Computed values

With r2SCAN+rVV10, we obtain for the reaction Co(CO)3(NO) → Co(CO)2(NO)* + CO at a full inhibitor layer of (dimethylamino)trimethylsilane (bound by SiMe3(NMe2) + H* → SiC3H9* + C2H7N; 2.8 per nm²) on amorphous SiO2 with 4.1 OH/nm² (1.45 nm² periodic slab model) (remark: one patch of a glass that a learned potential made; the slab has a lower form) a reacting Co-O distance at the transition state of 2.74 Å and a reacting Co-C distance at the transition state of 3.52 Å. With transition-state theory on r2SCAN+rVV10, we obtain for the reaction C3H9Si* + H2O → C3H10OSi + H* at a full inhibitor layer of (dimethylamino)trimethylsilane (bound by SiMe3(NMe2) + H* → SiC3H9* + C2H7N; 2.5 per nm²) on disordered RuO2 layer on Ru(0001), with 3.8 OH per nm² (a model of ruthenium's native oxide) (1.57 nm² cell, gas at 10 Pa) (remark: this method missed its lab check on layers' densities and losses; a higher saddle may lie on the way; a lower path may exist; one patch of a glass that a learned potential made; the loss may only thin the layer; with estimated vibrations) a log10 of the net rate per site in s⁻¹, ignoring competing reactions (150 °C) of -13.0, a log10 of the net rate per site in s⁻¹, ignoring competing reactions (250 °C) of -10.4, a log10 of the net rate per site in s⁻¹, ignoring competing reactions (350 °C) of -8.7 and a log10 of the net rate per site in s⁻¹, ignoring competing reactions (450 °C) of -7.5. Calculations on the reaction O-H* + Hf(NEtMe)4 → O-Hf(NEtMe)3* + HNEtMe (Hf(NEtMe)4 = tetrakis(ethylmethylamido)hafnium) on amorphous HfO2 with 6.7 OH per nm² (1.19 nm² cell, gas at 10 Pa) with transition-state theory on optB88-vdW//r2SCAN+rVV10 (remark: r2SCAN+rVV10 missed its lab check on sticking probabilities; an upper limit; one patch of a glass that a learned potential made) yield a log10 of the reaction probability per collision (250 °C) of 0.0. Calculations on the reaction Mo(MeCp)(CO)2(NO) → Mo(MeCp)(CO)(NO)* + CO (Mo(MeCp)(CO)2(NO) = dicarbonyl(methylcyclopentadienyl)(nitrosyl)molybdenum) on amorphous Ta2O5 with 4.7 OH/nm² (lateral cell area 1.27 nm², under 10 Pa of gas) with transition-state theory on optB88-vdW//r2SCAN+rVV10 (remark: r2SCAN+rVV10 missed its lab check on sticking probabilities; one patch of a glass that a learned potential made; other bonds change too; the slab has a lower form; with estimated vibrations) yield a log10 of the net rate per site in s⁻¹, ignoring competing reactions (150 °C) of -4.7, a log10 of the net rate per site in s⁻¹, ignoring competing reactions (250 °C) of -3.4, a log10 of the net rate per site in s⁻¹, ignoring competing reactions (350 °C) of -3.3 and a log10 of the net rate per site in s⁻¹, ignoring competing reactions (450 °C) of -3.2. Calculations on the reaction Ru(tmm)(CO)3 → Ru(tmm)(CO)2* + CO (Ru(tmm)(CO)3 = tricarbonyl(trimethylenemethane)ruthenium) at a full inhibitor layer of 1,2-ethanedithiol (bound by ethanedithiol + NH2* → C2H5S2* + NH3; 3.4 per nm²), less one molecule per cell, on non-crystalline Si3N4 with 4.3 surface NH2 and 4.3 surface NH per square nanometer (1.16 nm² periodic slab model) with optB88-vdW//r2SCAN+rVV10 (remark: not checked against measurements; its edge-sharing tetrahedra may be unusually reactive; one patch of a glass that a learned potential made; the reference layer relaxed to a lower form; the slab has a lower form) yield a reaction energy (from the separated reactants to the adsorbed products) of 0.33 eV and a reaction energy (from the separated reactants to the separated products) of 0.58 eV. Calculations on the reaction C4H10N* + H2 → BuNH2 + H* at a full inhibitor layer of butylamine (bound by BuNH2 → C4H10N* + ½ H2; 5.9 per nm²) on bare Mo(110) (1.54 nm² cell, gas at 10 Pa) with transition-state theory on optB88-vdW//r2SCAN+rVV10 (remark: r2SCAN+rVV10 missed its lab check on layers' densities and losses) yield a Arrhenius activation energy of desorption of the gaseous product (250 °C) of 1.20 eV and a log10 of the rate constant of desorption of the gaseous product in s⁻¹ (250 °C) of 6.5. With r2SCAN+rVV10, we obtain for tricarbonyl(trimethylenemethane)ruthenium adsorbed on a full inhibitor layer of 2,2,6,6-tetramethyl-3,5-heptanedione (enol) (bound by Hthd → C11H19O2* + ½ H2; 1.7 per nm²), less one molecule per cell, on TiN (100), bare (1.78 nm² periodic slab model) (remark: not checked against measurements; its electronic state is in doubt) a molecular adsorption energy (negative if bound) of -1.51 eV. Calculations on tetrakis(dimethylamido)hafnium adsorbed on a full inhibitor layer of CF3C2H4SH (bound by CF3C2H4SH → C3H4SF3* + ½ H2; 6.1 per nm²) on bare W(110) slab (1.48 nm² periodic slab model) with optB88-vdW//r2SCAN+rVV10 (remark: not checked against measurements) yield a molecular adsorption energy (negative if bound) of -0.83 eV. Calculations on (cyclopentadienyl)tris(dimethylamido)hafnium adsorbed on a full inhibitor layer of octylphosphonic acid (bound by OctPO3H2 → PC8H18O3* + ½ H2; 5.4 per nm²), less one molecule per cell, on bare Cu(111) (1.48 nm² cell) with optB88-vdW//r2SCAN+rVV10 (remark: not checked against measurements; the reference layer relaxed to a lower form) yield a molecular adsorption energy (negative if bound) of -0.82 eV. With transition-state theory on ωB97M-V//r2SCAN+rVV10, we obtain for the reaction Mo(NtBu)2(NMe2)* + H2 → MoH(NtBu)2* + HNMe2 (with further changes of bonds) on O-bound bis(tert-butylimido)(dimethylamido)molybdenum fragment from the reaction of Mo(NtBu)2(NMe2)2 with surface O-H (byproduct HNMe2) on amorphous TiO2 having 4.1 OH per nm² (lateral cell area 1.46 nm², under 10 Pa of gas) (remark: not checked against measurements; one patch of a glass that a learned potential made; other bonds change too; the precursor's own reaction is doubtful) a log10 of the net rate per site in s⁻¹, ignoring competing reactions (150 °C) of -1.4, a log10 of the net rate per site in s⁻¹, ignoring competing reactions (250 °C) of -0.7, a log10 of the net rate per site in s⁻¹, ignoring competing reactions (350 °C) of -0.3 and a log10 of the net rate per site in s⁻¹, ignoring competing reactions (450 °C) of 0.0. Calculations on the reaction C11H19O2* + H2 → Hthd + H* at a full inhibitor layer of 2,2,6,6-tetramethyl-3,5-heptanedione (enol) (bound by Hthd + OH* → C11H19O2* + H2O; 1.8 per nm²) on amorphous Al2O3 with 7.2 OH/nm² (1.11 nm² periodic slab model) with HSE06-D3(BJ)//r2SCAN+rVV10 (remark: r2SCAN+rVV10 missed its lab check on layers' densities and losses; one patch of a glass that a learned potential made; the slab has a lower form) yield a reaction energy (from the separated reactants to the adsorbed products) of 1.77 eV, a reaction energy (from the separated reactants to the separated products) of 2.44 eV and a desorption energy of the gaseous product of 0.67 eV. With transition-state theory on optB88-vdW//r2SCAN+rVV10, we obtain for bis(ethylbenzene)molybdenum adsorbed on Si(100) (2×1) reconstructed surface with every dimer atom capped by one Cl (1.18 nm² periodic slab model) (remark: not checked against measurements; a structure isn't fully relaxed; an electron probably moves on adsorption) a Arrhenius activation energy of molecular desorption (250 °C) of 1.21 eV, a log10 of the rate constant of molecular desorption in s⁻¹ (150 °C) of 3.7, a log10 of the rate constant of molecular desorption in s⁻¹ (250 °C) of 6.4, a log10 of the rate constant of molecular desorption in s⁻¹ (350 °C) of 8.3 and a log10 of the rate constant of molecular desorption in s⁻¹ (450 °C) of 9.6. Calculations on the reaction O-H* + MoO2Cl2 → O-MoO2Cl* + HCl at a full inhibitor layer of butanethiol (bound by BuSH + OH* → C4H9S* + H2O; 5.7 per nm²), less one molecule per cell, on wurtzite CoO(0001) with 5.7 bridging OH per nm² (a model of cobalt's native oxide) (1.40 nm² cell) with r2SCAN+rVV10 (remark: not checked against measurements; from a constrained structure, not a true saddle; its electronic state is in doubt; the top may be a constrained point on the way into the layer) yield a transition-state energy (relative to the separated reactants) of -0.38 eV and a shift of the transition-state energy by the inhibitor (inhibited less uninhibited surface, each at its best site) of 1.26 eV. Calculations on the reaction [C4H7O]* + HfCp2Me2 → Me* + [C4H7O]Hf(C5H5)2Me* (HfCp2Me2 = bis(cyclopentadienyl)dimethylhafnium) at a full inhibitor layer of butanal (bound by butanal → C4H7O* + ½ H2; 3.8 per nm²), less one molecule per cell, on bare Ru(0001) slab (lateral cell area 1.57 nm², under 10 Pa of gas) with transition-state theory on r2SCAN+rVV10 (remark: not checked against measurements; from a constrained structure, not a true saddle; the product can fall back, so it assumes a further step that takes 1 s; with estimated vibrations) yield a log10 of the net rate per site in s⁻¹, ignoring competing reactions (150 °C) of 4.1, a log10 of the net rate per site in s⁻¹, ignoring competing reactions (250 °C) of 3.2 and a log10 of the net rate per site in s⁻¹, ignoring competing reactions (350 °C) of 0.5. With transition-state theory on optB88-vdW//r2SCAN+rVV10 (no better than guessing on published processes), we obtain for the initial uptake of bis(cyclopentadienyl)ruthenium with no inhibitor on W(110) with one O per two surface atoms in threefold hollows (2×1) versus amorphous SiO2 carrying 4.1 OH per square nanometre (at 10 Pa precursor) (remark: r2SCAN+rVV10 missed its lab check on sticking probabilities; first steps on ideal surfaces, not a film's selectivity; one patch of a glass that a learned potential made; the limits are for a further step that takes 1 s or no time; the slab has a lower form; this approach missed its lab check on selectivity; uptake on O-covered W may be too high) a lower limit of log10 of the uptake rate on O-covered W over that on SiO2 (150 °C) of 11.0 and a upper limit of log10 of the uptake rate on O-covered W over that on SiO2 (150 °C) of 12.1. With r2SCAN+rVV10, we obtain for (ethylcyclopentadienyl)(pyrrolyl)ruthenium adsorbed on clean distorted cubic-phase TaN(100) (1.54 nm² periodic slab model) (remark: not checked against measurements; a structure isn't fully relaxed; the adsorbed molecule has a nearly broken bond; the ideal slab's distortion is peculiar to this cell) a molecular adsorption energy (negative if bound) of -3.30 eV.